* (2×1)-reconstructed Si(100) surface with each dimer capped by one NH2 and one H and all NH2 on the same side of the row, band of the Mo-Cl stretch of Cl bonded to Mo (mixed with the wag of NH2 bonded to Si; 2 modes per cell) at the reacting site after the step N-H* + MoO2Cl2 → N-MoO2Cl* + HCl, A_cell = 1.2 nm²: rev-vdW-DF2 (remark: not checked against measurements; the product may have lower forms) IR intensity per cell with the field normal to the surface 28 km/mol
* (101)-oriented alpha-cristobalite SiO2 with 4.9 Q3 Si-OH surface sites per nm², band of the antisymmetric C-H stretch of CH3 bonded to C (2 modes per cell) at the reacting site after the step O-H* + Si(nPr)Cl3 → O-Si(nPr)Cl2* + HCl, A_cell = 1.6 nm²: PBEsol (remark: not checked against measurements; the product may have lower forms) IR intensity per cell with the field normal to the surface 13 km/mol